* F atom loss from gas-phase CrF₄⁻ to give CrF₃⁻: ωB97M-V//ωB97X-D3(BJ) (remark: not checked against measurements) fragmentation energy at 0 K 4.73 eV
* m-HfO₂, Ni at the Hf position (NiHf), charge +1, spin 1/2, about C1 symmetry, nucleus: Ni with 6 O at 1.84 to 2.06 Å, part of the defect, 1.95 Å from the atom with the most spin: DD-PBE0 on HSE06 geometries (remark: not checked against measurements; a lower, rearranged state exists; the ground state is unsure; the sign means little, as η is near 1) nickel-61 quadrupolar coupling constant C_Q -14.8 MHz